DFT results

At the SevenNet-l3i5 (machine-learned potential) level, LiMgAuSe2 (Pccm) shows an E_form of -0.9 eV atom⁻¹.